We ran HSE on the (11-20) surface of Ga2AlB2As5 (R3m) (7.5 Å film) and found that its E_vac − E_VBM is 5.52 eV.